DFT results

compound; symmetry; system; functional; remark; result; observed
Li3CrO4; Pmn21; -; a test of r2SCAN's magnetic order (no splitting calculated); -; HSE06 mean altermagnetic band splitting 0.000 eV; -
AsSeI; R-3m; -; optB86b-vdW; -; mass density 5.37 g/cm^3; -
ScSrCl5; I4/mmm; -; r2SCAN meta-GGA; -; "mass density 2.21 g/cm^3; formation energy ΔEcp relative to the most competing phases 86 meV/atom; cohesive energy of the solid 4.29 eV atom⁻¹"; -
GaPtGd; P-62m; -; r2SCAN meta-GGA; -; "maximum atomic magnetic moment μ_max 7.10 μ_B; saturation magnetisation μ_0M_s 1.44 T; magnitude of the spin polarization at the Fermi level 3 %; energy of the lowest non-ferromagnetic order relative to the ferromagnetic state 13 meV per magnetic atom"; -
NiVP; Pnma; -; r2SCAN meta-GGA; -; formation energy -0.83 eV atom⁻¹; -
EuLiCl3; R3c; -; the free ion's multiplets; -; effective magnetic moment of the free f ion at 300 K 7.9 μ_B; -
GaInSrO4; Pnma; compare: mixture; DFT (PBEsol); -; "GGA-PBEsol atomic volume 14.87 Å^3/atom; energy of formation ΔEf (GGA-PBEsol) -2.161 eV atom⁻¹"; -
CuAgLiO2; C2/m; -; r2SCAN meta-GGA; -; "maximum atomic magnetic moment μ_max 0.63 μ_B; saturation magnetisation μ_0M_s 0.00 T; energy of the lowest non-ferromagnetic order relative to the ferromagnetic state -7.3 meV per magnetic atom"; -
WMn3O6; R3; -; r2SCAN+U+rVV10; -; net spin moment 0.50 μB per atom; -
Ba2HoRuO6; Fm-3m; -; r2SCAN meta-GGA; -; "O2 release energy 5.43 eV per molecule; weight fraction released as O2 in the first step 6.3 %"; -
MoV2O8; C2/m; -; r2SCAN meta-GGA; -; formation energy -2.25 eV atom⁻¹; -
WCoBa2O6; Fm-3m; double counting: following, kelvin: 600; PBEsol+DMFT at 600 K; -; "share of the density of states projected onto magnetic ions at the poorer gap edge in dynamical mean-field theory (0 if there is no gap or a wide band sets it) 4 %; average long-lived magnetic moment of the Co atoms from DMFT 2.9 μ_B"; -
Al2(BO3)F3; R32; -; HSE06 hybrid DFT; -; computed bandgap energy 7.00 eV; -
SrAuTeF; P4/nmm; -; r2SCAN meta-GGA; -; computed minimum direct band gap 1.06 eV; -
Cr2VP; I-4; -; DFT (PBE); -; net spin moment 0.00 μB per atom; -
ordered Rb0.5Na2.5As; R-3m; -; HSE06 hybrid DFT; -; computed bandgap energy 0.55 eV; -
ordered Cs0.5K0.5FeO2; I-4; transition: Curie; r2SCAN fit to orders, Monte Carlo; -; TC from Jij fitted to energies of spin configurations 1158 K; -
CuB2PS2; Cc; -; r2SCANh; -; atomic volume 14.1 Å^3/atom; -
Co2F5; Cm; -; r2SCAN+U; the magnetic order is undecided; "maximum atomic magnetic moment μ_max 3.04 μ_B; saturation magnetisation μ_0M_s 0.13 T; energy of the lowest non-ferromagnetic order relative to the ferromagnetic state -23 meV per magnetic atom"; -
Au3TlSe2; P-3m1; -; HSE06 hybrid DFT; -; computed minimum direct band gap 1.66 eV; -
MnS3; Im-3; -; DFT (PBE); -; formation energy -0.30 eV atom⁻¹; -
Li2Mn5As4; I-42m; -; r2SCAN+rVV10; -; net spin moment 0.45 μB per atom; -
NaAg2PO4; I-42m; -; r2SCAN meta-GGA; -; net spin moment 0.00 μB per atom; -
TbRb3I6; C2; -; r2SCAN+rVV10; -; formation energy -1.65 eV atom⁻¹; -
Laves phase Bi2Cs; Fd-3m; -; r2SCAN meta-GGA; -; "shear modulus 11 GPa; elastic modulus (E) 29 GPa"; -
wurtzite MgTe; -; -; DFT (PBE); -; "mass density 3.66 g/cm^3; formation energy ΔEcp relative to the most competing phases -446 meV/atom; cohesive energy of the solid 2.84 eV atom⁻¹"; "density = 3.85 g/cm³ (wurtzite); MgTe (phase not stated): cohesive energy = 571 kJ/mol (heats of formation)"
dolomite-type SrSnB2O6; -; -; DFT (PBEsol); -; thermal pressure coefficient at 300 K (PBEsol) 1.44 MPa/K; -
FeMn3AsSe3; Cm; -; r2SCAN meta-GGA; -; "maximum atomic magnetic moment μ_max 4.11 μ_B; saturation magnetisation μ_0M_s 0.00 T"; -
Rh4YB4; P42/nmc; -; r2SCAN meta-GGA; -; "mass density 8.64 g/cm^3; formation energy ΔEcp relative to the most competing phases 17 meV/atom; cohesive energy of the solid 6.27 eV atom⁻¹; total density of states (TDOS) at EF 0.47 per eV per atom"; -
Ti2MoCo9; R3m; -; r2SCAN meta-GGA; -; formation energy -0.04 eV atom⁻¹; -
VF4; I41md; -; r2SCAN+U+rVV10; -; "maximum atomic magnetic moment μ_max 0.75 μ_B; saturation magnetisation μ_0M_s 0.19 T; energy of the lowest non-ferromagnetic order relative to the ferromagnetic state 3 meV per magnetic atom"; -
Ni8ThSi5; I4/mcm; -; r2SCAN meta-GGA; -; net spin moment 0.00 μB per atom; -